MgCu2Zn4 in R-3m, (0001)-oriented surface, d_slab = 12.4 Å by BEEF-vdW -> density of states within about 0.2 eV of the Fermi energy 0.298 states/eV per atom
Pt2AgTe3 in P-3m1, (0001)-oriented surface, d_slab = 15.5 Å by r²SCAN+SOC -> density of states within about 0.2 eV of the Fermi energy 0.205 states/eV per atom
Mg2HfZn3, (101) film, ~12 Å thick ({310} of the parent cubic lattice) by r²SCAN-L -> density of states within about 0.2 eV of the Fermi energy 0.517 states/eV per atom
TiRh5Zn2 in I4/mmm by HSE12 -> density of states within about 0.2 eV of the Fermi energy 0.315 states/eV per atom
WFe2Al in P4/mmm, (110)-oriented surface, d_slab = 16.1 Å by hybrid DFT (HSE06) -> density of states within about 0.2 eV of the Fermi energy 0.270 states/eV per atom
Sc7Co2Se2 in Imm2, (010)-oriented surface, d_slab = 20.7 Å by hybrid DFT (HSE06) -> density of states within about 0.2 eV of the Fermi energy 0.477 states/eV per atom
Mg2Ga in P6_3/mmc, (10-11)-oriented surface, d_slab = 10.6 Å by hybrid DFT (HSE06) -> density of states within about 0.2 eV of the Fermi energy 0.349 states/eV per atom
VMo6 in R-3m, (10-11)-oriented surface, d_slab = 11.2 Å by DFT (r2SCAN) -> density of states within about 0.2 eV of the Fermi energy 0.617 states/eV per atom